Co2IrSi3 (space group P4/mmm, tetragonal), in the Ru2IrSi3 lattice; LAK; net spin moment 0.45 Bohr magnetons per atom